Task: estimate the HSE result for AuBr3K [#12].
Answer: electron effective mass 0.36 electron masses

Task: estimate the GGA-PBEsol result for C6Ge6Si3Sn [#6] (remark: doubtful: the gap is so narrow that the bands may be inverted).
Answer: electron effective mass 0.22 electron masses

Q: What does N12-SX give for Al4AsGaP4 [#44] (remark: doubtful)?
A: The electron effective mass is 0.33 electron masses.

Q: What does GGA-PBEsol give for Cd2InNaS4 [#121]?
A: The electron effective mass is 0.18 electron masses.

Task: estimate the mBJ result for K2TlInAu4I8 [P222].
Answer: electron effective mass 2.28 electron masses

Q: What does r²SCAN+rVV10 give for a two-dimensional (2D) nanosheet of Cl6Cu2Sn [#148] (layer number N = 1)?
A: The electron effective mass is 0.55 electron masses.

Task: estimate the GGA-PBEsol result for CdBe2Se3 [Cc].
Answer: electron effective mass 0.19 electron masses

Task: estimate the r²SCAN result for MnO4Pd [#12] (remark: not the ground state; doubtful).
Answer: electron effective mass 0.96 electron masses

Q: What does HSE give for Mg2Pb2SSe2Te [#2] (remark: doubtful)?
A: The electron effective mass is 0.37 electron masses.

Task: estimate the SCAN result for InLiMgO3 [#44].
Answer: electron effective mass 0.33 electron masses

Task: estimate the mBJ result for CrGa2O6Sc [#146] (remark: doubtful).
Answer: electron effective mass 3.16 electron masses

Task: estimate the GGA-PBEsol result for SiTe2 [P41212].
Answer: electron effective mass 0.46 electron masses

Task: estimate the GGA-PBEsol result for RbSnTe2S [P-1].
Answer: electron effective mass 0.31 electron masses

Task: estimate the DFT-LDA result for Cd2Pb4S3Se3 [#12] (remark: doubtful: the gap is so narrow that the bands may be inverted).
Answer: electron effective mass 0.17 electron masses

Task: estimate the PBEsol+D3(BJ) result for BiAsTe3 [P21/m].
Answer: electron effective mass 0.16 electron masses

Q: What does r²SCAN give for Al2BiP [#122] (remark: doubtful)?
A: The electron effective mass is 0.32 electron masses.